Q: What does PET-OMat-S (machine-learned potential) give for Ge₂BiSbTe₅ (Cm, #8) (remark: doubtful: the cell and its end members may not have kept one structure)?
A: The energy of mixing from Ge2Sb2Te5 and Ge2Bi2Te5 in the Cm structure is 1.035 meV/atom.